Compound	Space group	System	Method	Remark	Result	lab value
C$_{11}$H$_{15}$CuCl$_{2}$N$_{2}$O$_{2}$	P1	-	r2SCAN+D3(BJ)	-	calculated E$_{g}$ 0.71 eV	-
PtNi$_{3}$Ge$_{2}$	P$\bar{6}$m2	-	r²SCAN	-	average volume per atom 12.8 A^3/atom	-
Ge$_{6}$SnTe$_{8}$	R$\bar{3}$	+2.25% shear strain between [11-20] and [0001]	HSE	-	calculated E$_{g}$ 0.22 eV	-
Heusler Ni$_{2}$CuSn	-	+3% shear strain between [110] and [001]	r²SCAN	-	mean nearest-neighbour (NN) spacing 2.520 Å; smallest first-neighbour distance of nickel 2.514 Å; maximum first-shell bond length around nickel 2.612 Å	-
PtIrRuMo$_{3}$	Amm2, No. 38	at 12 GPa	GGA-PBEsol	-	DOS within ~0.4 eV of E$_{F}$ 0.743 states/eV per atom	-
CdI2-type SiS$_{2}$	P$\bar{3}$m1	+6.75% shear strain between [0001] and [11-20]	r2SCANh	-	calculated E$_{g}$ 2.22 eV	-
TiHgS$_{2}$	R$\bar{3}$m	on the lattice of ZrHgS2	r²SCAN	-	calculated minimum direct band gap 0.296 eV	-
Ag$_{2}$Te$_{2}$Se	C2/m	-	M11-L	-	DOS within ~0.2 eV of E$_{F}$ 0.605 states/eV per atom	-
Cd2PbSe2Te	P3m1	-	MGGAC	-	harmonic average of the effective mass of holes over crystal directions 0.527 m₀; median optical excitation energy 4.706 eV	-
ReTi$_{2}$S$_{2}$Se$_{4}$	P3m1	-	r2SCAN+D3(BJ)	-	enthalpy of formation -0.88 eV/atom	-
Mg$_{4}$CuO$_{5}$	I4/m	-	GGA-PBEsol	-	calculated E$_{g}$ 0.00 eV	-
Ti$_{2}$RhCu$_{3}$Al$_{2}$	P3m1	-	r2SCAN+SOC	-	DOS within ~0.2 eV of E$_{F}$ 0.558 states/eV per atom	-
GePb$_{8}$C$_{3}$	P3m1	-0.5% biaxial strain in the (0001) plane	r2SCAN+rVV10	-	average volume per atom 25.8 A^3/atom	-
Ta$_{4}$Pt$_{5}$Pd	P4/mmm	+4.5% uniaxial strain along [100], other dimensions held	PET-OMAD-S (machine-learned potential)	-	E$_{strain}$ 31.66 meV/atom; stress along the uniaxial loading direction (positive for tension) 13.01 GPa	-
6R-TaSe$_{2}$	-	+1% uniaxial strain along [11-20]	HSE06+D3(BJ)	-	calculated E$_{g}$ 0.00 eV	unstrained TaSe2 (phase not stated): band gap 0 eV (a metal, no gap)
TeSe$_{2}$	P$\bar{3}$m1	-	LDA	doubtful: it includes the strain energy of another functional's geometry	energy relative to the P41212 phase -172.0 meV/atom	-